(110)-oriented Hf2MoPd surface in P4/mmm, d_slab = 9.3 Å by HSE06 => calculated energy band gap 0.00 eV
Cs2NbSeCl5 in I4mm, Te(Se) defect, site fraction 1/4 by r2SCAN => substitution energy E_sub 0.92 eV
Nb2AsP in Pc, Ta(Nb) defect (next to 1 As and 5 P), site fraction 1/16 by HSE06 (remark: doubtful: the k-points may have missed a band edge, or a crossing of bands) => calculated max. energy gap near E_F 0.337 eV, calculated HOMO-LUMO gap 0.337 eV
ScRhAu2 in I-4m2, Pd(Au) defect (site 2 of 2), site fraction 1/16 by r²SCAN+SOC (remark: doubtful: it includes the strain energy of another functional's geometry) => substitution energy E_sub 0.03 eV